Calculated properties

[r²SCAN+rVV10] K2TaNbO6 (space group P4/mmm) (remark: doubtful): hole effective mass m_h* harmonically averaged over directions = 1.614 m_0
[SevenNet-0 (machine-learned potential)] tantalum monoarsenide (space group I41md, #109), on the lattice of MoAs: elastic stiffness constant C44 = 41.98 GPa
[PBE0@PBE] HfZrS4 (space group P2/m), +1% biaxial strain in the (100) plane: calculated E_gap = 2.35 eV
[r2SCAN meta-GGA] FeMoPPb (space group Pm) (remark: doubtful: it includes the strain energy of another functional's geometry): formation energy from the elements = 0.11 eV/atom